DFT results

## BaLaAu4, (11-20) film, about 7 Å thick (on the ordered crystal's own axes), with Ag for the outermost Au
PBEsol results
remark: doubtful
DOS within ~0.2 eV of E_F: 0.599 states/eV per atom